First-principles data

rock-salt PbSe [Fm-3m], interstitial Ru / DFT-HSE06 / distance between Ru and its nearest neighbor Se in the +3 charge state 2.49 angstrom / distance between Ru and its nearest neighbor Se in the +2 charge state 2.52 angstrom / distance between Ru and its nearest neighbor Se in the +1 charge state 2.57 angstrom / distance between Ru and its nearest neighbor Se in the 0 charge state 2.46 angstrom